Simulation summary

DFT (r2SCAN) gives HoWO4Cl (No. 129) (remark: 4f moments left out) a magnetic moment per atom of 0.00 μB per atom.
r2SCAN+rVV10 predicts that Ba2GdO3I (No. 129) has a magnetic moment per atom of 0.00 μB per atom.
DFT (r2SCAN) gives Pb7PdCr8O32 (No. 1) a magnetic moment per atom of 0.00 μB per atom.
DFT (r2SCAN) gives Zn20Si20AsN39 (No. 1) a magnetic moment per atom of 0.00 μB per atom.
r2SCAN+rVV10 gives Rb4LiSn2VO7 (No. 160) a magnetic moment per atom of 0.00 μB per atom.
DFT (r2SCAN) gives AlPa2TaN6 (No. 14) a magnetic moment per atom of 0.00 μB per atom.
r2SCAN+rVV10 gives HgCdTeSe (No. 24) a magnetic moment per atom of 0.00 μB per atom.
DFT (r2SCAN) gives MgZnO2 (Pmc21) a magnetic moment per atom of 0.00 μB per atom.
HSEsol predicts that CuP15 (No. 14) has a magnetic moment per atom of 0.00 μB per atom.
DFT (r2SCAN) predicts that Co18Ni14IrCu8Au2 (No. 166) (remark: the magnetic order is undecided) has a magnetic moment per atom of 0.99 μB per atom.
DFT (r2SCAN) gives MgPdTeO6 (No. 30) a magnetic moment per atom of 0.00 μB per atom.
DFT (r2SCAN) gives ruthenium monoboride (No. 51) a magnetic moment per atom of 0.00 μB per atom.
r2SCAN+rVV10 gives cadmium germanium nitride (No. 122) a magnetic moment per atom of 0.00 μB per atom.
DFT (r2SCAN) predicts that bismuth orthoniobate (No. 36) has a magnetic moment per atom of 0.00 μB per atom.
DFT (r2SCAN) gives LaZr2Pt (No. 86) a magnetic moment per atom of 0.00 μB per atom.
HSE06+D3 gives Ba2AsF (Pca21) a magnetic moment per atom of 0.00 μB per atom.